First-principles data

[DFT (r2SCAN)] Lu4Co7Ga (space group P-3m1): ρ = 10.76 g cm⁻³, energy above the lowest-energy combination of other phases = 6 meV per atom, cohesive energy (E_coh) = 4.70 eV atom⁻¹, density of states at the Fermi level = 0.67 per eV per atom
[DFT-PBEsol] Ba2Nb4O7 (space group I4/mmm): atomic volume = 14 Å3/atom